Within HSE06, Ge on Al's site next to a vacancy of O in α-Al2O3 (R-3c) (charge 0, spin 1/2, about C1 symmetry, nucleus: Ge with 3 O at 1.95 to 2.20 Å, part of the defect and with the most spin) (remark: the isotropic part lacks core polarization) is found to have a ⁷³Ge A-tensor principal component with the smallest absolute value of -826 MHz, an intermediate-magnitude principal value of the ⁷³Ge hyperfine tensor of -827 MHz and a germanium-73 hyperfine interaction along the principal axis of strongest coupling of -843 MHz.
The (V_Ge–V_Si) defect complex in zinc-blende Si0.5Ge0.5 (an ordered alloy, charge +1, spin 1/2, about Cs symmetry, nucleus: Ge with 4 Si at 2.38 to 2.44 Å, 5.97 Å from the atom with the most spin, mean of 2 alike) was studied in HSE06 (remark: the isotropic part lacks core polarization), where its ⁷³Ge A-tensor principal component with the smallest absolute value equals -8.55 MHz, its intermediate-magnitude principal value of the ⁷³Ge hyperfine tensor equals -8.63 MHz and its germanium-73 hyperfine interaction along the principal axis of strongest coupling equals -12.4 MHz.
N on Ge's site in diamond-cubic Ge (Fd-3m) (at the measured lattice, charge 0, spin 1/2, about C3v symmetry, nucleus: Ge with 4 Ge at 2.45 to 2.47 Å, 6.35 Å from the atom with the most spin, mean of 6 alike) was studied in HSE06 (remark: probably depends on the cell's size; sensitive to the k-mesh; the isotropic part lacks core polarization), where its ⁷³Ge A-tensor principal component with the smallest absolute value equals -10.8 MHz, its intermediate-magnitude principal value of the ⁷³Ge hyperfine tensor equals -11.0 MHz and its germanium-73 hyperfine interaction along the principal axis of strongest coupling equals -11.9 MHz.